DFT results

Q: What does DFT (r2SCAN) give for a random alloy of Sc0.233Hf0.767N in Fm-3m (remark: Its Hf was calculated without spin, though such an ion may have a moment. In our three tests the state with spin was the lower, so these values may be a wrong state's)?
A: The formation energy per atom is -2.00 eV/atom.

Q: What does RPA+ on r2SCAN's orbitals give for Ta migration by the vacancy mechanism in HfO2 (monoclinic, on Hf's site, paired with a vacancy of Hf, charge -3) (remark: this method missed its lab check)?
A: The E_mig for diffusion along [0 0 1] is 3.56 eV.

Task: estimate the DFT (r2SCAN) result for the (011) surface of SrAu2 in Imma (ending in SrAu over Au).
Answer: mean tensile surface stress (τ11 + τ22)/2 0.2 N/m

Q: What does r2SCAN+rVV10 give for a (111̄)-oriented monoclinic Ag₂TeSeS₂ surface in No. 9 (outermost layer 0.5 Ag (out of AgSe), subsurface S, from the bulk band edges)?
A: The valence band maximum below the vacuum level is 5.43 eV.

Q: What does DD-RSH-CAM give for hydrogen in an interstitial position in wolframite-type scandium orthoniobate (remark: further charges may be stable)?
A: The no-phonon line energy for hole trapping by the defect in charge state 0 is 4.91 eV, the structural relaxation energy after a defect of charge 0 captures a hole is 1.13 eV, the avg. phonon energy (h⁺ capture at q = 0) is 89 meV, the lower-bound estimate of the Huang–Rhys parameter S for hole trapping in charge state 0 is 12.7, the classical NMP hole-capture barrier (initial charge state 0) is 3.16 eV and the peak emission energy Eem for hole capture at charge 0 (if radiative) is 3.78 eV.

Task: estimate the DFT (r2SCAN) result for a (001)-oriented monoclinic Ba₂Yb(BO₃)₂Cl surface in No. 11 (outermost layer Ba, subsurface Cl, from the bulk band edges).
Answer: valence band maximum below the vacuum level 4.54 eV

Q: What does hybrid DFT (HSE06) give for a tin-site vacancy in rhombohedral lead tin telluride (PbSnTe₂) in No. 160?
A: The ε(0/-) − Ev is 0.00 eV, the Ec − ε(0/-) is 0.53 eV, the ε(-/2-) − Ev is 0.02 eV and the Ec − ε(-/2-) is 0.50 eV.

Task: estimate the DFT (r2SCAN) result for the (120) surface of tetragonal tantalum vanadium oxide (Ta₉VO₂₅) in No. 82 (outermost layer O, subsurface O, O and O).
Answer: O surface-atom displacement along the outward normal, referenced to the slab center 0.13 Å